[r²SCAN] Sc₆As₂S (P6̄2m): bulk modulus = 93 GPa